{"compound": "Co2AlSi2", "space_group": "P-3m1, No. 164", "system": "Ar interstitial defect (Ar_i)", "method": "DFT (r2SCAN)", "binding energy of a single interstitial Ar atom [eV]": -9.13, "partial atomic volume of a single added Ar atom [Å³]": 20.8, "Δμ_tot of the cell upon incorporation of a single Ar atom [μB]": 0.00}
{"compound": "Ni5Ge2", "space_group": "P6_3cm, No. 185", "system": "Ar interstitial defect (Ar_i)", "method": "DFT (r2SCAN)", "remark": "with one Ni atom pushed out of its site, with the framework broken", "binding energy of a single interstitial Ar atom [eV]": -6.62}